DFT results

Task: estimate the GLLB-SC result for CsAg3TiS4 (space group P-43m).
Answer: calculated band gap in GLLB-SC 2.71 eV